1. F-covered monoclinic HfO2(-111), 18.3 F atoms/nm², reaction Hf(HCOO)* + 3 F* → Hf vacancy + HfF3(HCOO)(g) at a top Hf atom (originally bonded to already come out onto the surface, 6.3 Å from its site, and has 6 F), 1.31 nm² cell of a rebuilt version of the surface: r2SCAN+rVV10 (remark: not checked against measurements; the surface has many rebuilt forms, and lower ones may exist; the surface is metastable, as it has a lower form) energy to desorb the etch product 3.11 eV
2. bare amorphous Al2O3, reaction Al(Me2amd)3* + 3 H* (on O) → Al vacancy holding 3 H + Al(Me2amd)3(g) (Me2amd = N,N'-dimethylacetamidinate) at a top Al atom (originally bonded to 3 O), 1.11 nm² cell: r2SCAN+rVV10 (remark: not checked against measurements; a state may be metastable; crowded by its periodic images; one patch of a glass that a learned potential made) energy to desorb the etch product 3.03 eV
3. alpha-AlF3 (01-12) slab with one surplus AlF3 formula unit on the surface, reaction Al* + 3 F* → AlF3(g) at the added Al atom (originally bonded to 5 F), 1.92 nm² slab cell: HSE06-D3(BJ)//r2SCAN+rVV10 (remark: not checked against measurements) energy to desorb the etch product 3.19 eV
4. β-ZrF4(100) with one extra ZrF4 unit, reaction Zr(py)* + 4 F* → ZrF4(py)(g) (py = pyridine) at the added Zr atom (originally bonded to 6 F), 1.54 nm² slab cell: ωB97M-V//r2SCAN+rVV10 (remark: not checked against measurements) energy to desorb the etch product 2.63 eV